Calculated properties

harmonic transition-state theory on r²SCAN+rVV10//rev-vdW-DF2 gives the reaction MoCp(CO)2(NO)* → MoCp(CO)(NO)* + CO* on Mo(110) precovered with 1.1 (Cp) per nm² (1.75 nm² cell) (remark: the same calculation in rev-vdW-DF2 missed its lab check on clean surfaces' barriers; it may split as it lands; the barrier may be too high, as the path starts above the reactants' lowest state; may be too fast, as any rise to the separated fragments isn't counted) a log10 of the rate constant of the forward reaction in s⁻¹ at 200 °C of 4.9, a log10 of the rate constant of the forward reaction in s⁻¹ at 300 °C of 6.4 and a log10 of the rate constant of the forward reaction in s⁻¹ at 400 °C of 7.4.

r²SCAN with HSE06 band edges predicts that the Au interstitial in anatase TiO2 (at the chemical-potential limit giving the lowest formation energy, Δμ(Au) = 0 eV (elemental reference)) (remark: a lower state may be missing; not checked against measurements) has a defect formation energy at the valence band maximum (q = +3) of -3.64 eV, a defect formation energy at the valence band maximum (q = +2) of -1.16 eV and a defect formation energy at the valence band maximum (q = +1) of 1.09 eV.